Calculated properties

Formula; Space group; System; Theory; Remark; ΔEf [eV]
TiNbAlN; P-6m2; neutral Nb-on-Al antisite (next to 6 Al and 6 Nb), 32-atom cell, from the pure elements; r2SCAN; -; 0.98
MoWTaP3; R3; neutral vacant W site (Va_{W}), 24-atom cell, from the pure elements; r²SCAN+SOC; doubtful: it includes the strain energy of another functional's geometry; 1.57
Ga4In2P5Sb; Cm; neutral vacant Ga site (Va_{Ga}) (site 4 of 4), 36-atom cell, from the pure elements; PET-OMat-S (machine-learned potential); -; 3.61
Pt2ZrMg3; Pmc21; neutral C interstitial defect (C_{i}), 24-atom cell, from the pure elements; PBEsol; -; 0.96
Zn5CdTe6; P3m1; neutral interstitial Zn (Zn_{i}), 36-atom cell, from the pure elements; HSE06; doubtful: it includes the strain energy of another functional's geometry; 2.13
SnPb3S4; P21/m; neutral vacant Pb site (Va_{Pb}) (site 3 of 3), 32-atom cell, from the pure elements; r2SCAN; -; 1.38
IrLa4Se2S; P2/m; neutral Se-on-S antisite defect (Se_{S}), 32-atom cell, from the pure elements; BLYP; doubtful: it includes the strain energy of another functional's geometry; 0.56
FeBaO6I; P312; neutral interstitial I (I_{i}), 27-atom cell, from the pure elements; PBEsol; not the ground state; 2.20
Pd2YbSi2; I4/mmm; neutral vacant Yb site (Va_{Yb}), 25-atom cell, from the pure elements; MS-B86bl; doubtful: it includes the strain energy of another functional's geometry; 3.74
zinc diarsenide (ZnAs2); I4122; neutral interstitial As (As_{i}), 24-atom cell, As-rich; r2SCAN; -; 2.18
NbTa2Sb; P42/mmc; neutral Nb-on-Ta antisite defect (Nb_{Ta}), 32-atom cell, from the pure elements; PET-OMat-S (machine-learned potential); -; -0.22
K2ZnF4; I4/mmm; neutral Zn vacancy, 35-atom cell, from the pure elements; r2SCAN; -; 8.20
Zn4CdMgO6; Pm; neutral vacant O site (Va_{O}) (site 4 of 6), 24-atom cell, from the pure elements; PBEsol; -; 2.53
Sn4CrSe8; R-3m; neutral B interstitial defect (B_{i}), 26-atom cell, from the pure elements; PBEsol; -; 1.11
YRhAl5; P4/mmm; neutral Al-on-Y antisite, 56-atom cell, from the pure elements; mBEEF; doubtful: it includes the strain energy of another functional's geometry; 3.12
GaLi3Cs2O4; Ibam; neutral Ga-on-Li antisite defect (Ga_{Li}) (site 1 of 2), 40-atom cell, from the pure elements; PBEsol; -; 3.74
La2ScTe2S2; I4/mmm; neutral N interstitial, 35-atom cell, from the pure elements; PBEsol; -; -1.69
Zn2RhY3; P4/mmm; neutral Zn-on-Y antisite defect (Zn_{Y}) (14-fold site), 24-atom cell, from the pure elements; PBEsol; -; 1.10
Cd6S5Se; C222; neutral vacant Cd site (Va_{Cd}) (next to 4 S), 24-atom cell, from the pure elements; r2SCAN; -; 4.49
SnGaAu4Sb2; I4/mmm; neutral vacant Sb site (Va_{Sb}), 32-atom cell, from the pure elements; PBEsol; doubtful; 1.10
Pt2Ni3Al5; P4/mmm; neutral Ni vacancy (8-fold site), 40-atom cell, from the pure elements; r2SCAN; -; 1.02
Cd7ZnSe5Te3; P3m1; neutral Te-on-Se antisite (site 3 of 5), 48-atom cell, from the pure elements; HSE06; -; 0.37
BaIn2S2Se2; Cccm; neutral Ba-on-In antisite, 28-atom cell, from the pure elements; SevenNet-l3i5 (machine-learned potential); -; -1.45
ScZrSi; P-62m; neutral Zr vacancy, 27-atom cell, from the pure elements; HSE06; doubtful: it includes the strain energy of another functional's geometry; 2.90